At the HSE06 hybrid DFT level, the C<sub>4</sub>Ti<sub>3</sub>W (100) surface [#139] (d<sub>slab</sub> = 6.4 Å) shows a vacuum work function of 3.71 eV.
At the SevenNet-l3i5 (machine-learned potential) level, Nb<sub>3</sub>Ru<sub>5</sub>Ti<sub>2</sub> [#12] shows a VRH shear modulus G of 34.40 GPa, an aggregate Young's modulus Y (VRH) of 98.22 GPa, a ν<sub>H</sub> of 0.427, an isotropic aggregate V<sub>P</sub> of 5.371 km s⁻¹, an aggregate shear-wave velocity V<sub>S</sub> of 1.912 km s⁻¹ and a θ<sub>D</sub> from the mean sound velocity of 259.3 K.
At the HSE06 hybrid DFT level, a neutral H vacancy (V<sub>H</sub>) (site 2 of 2) in H<sub>2</sub>HfSe [#160] (32-site supercell, all Δμ = 0 relative to the elemental phases) (remark: doubtful: it includes the strain energy of another functional's geometry) shows a formation energy E<sub>f</sub> of 0.56 eV.
According to HSE06 hybrid DFT, Ba substituting for Rb in Rb2PdH6 [Fm-3m] (1 in 8) (remark: doubtful) has a net spin magnetic moment per cell of 0.250 μB and a largest atomic spin magnetic moment of 0.013 μB.
At the GGA-PBEsol level, the AlCo<sub>3</sub>Hf<sub>2</sub> (10-10) surface [#194] (d<sub>slab</sub> = 4.3 Å) shows a surface formation energy of 2.65 J/m².
According to r2SCAN meta-GGA, AgGa<sub>4</sub>Ge<sub>3</sub>Sr<sub>2</sub> [#21] has an electronic DOS in a window of about ±0.4 eV centered on the Fermi energy of 0.280 states/eV per atom.
At the r2SCAN meta-GGA level, OSc<sub>2</sub>Zr [#65] shows a θ<sub>D</sub> from the mean sound velocity of 452.6 K.
At the GGA-PBEsol level, a sheet of Cl<sub>6</sub>HfLi<sub>2</sub> [#148] (thickness of 3 layers) shows a CBM depth below vacuum of 3.87 eV.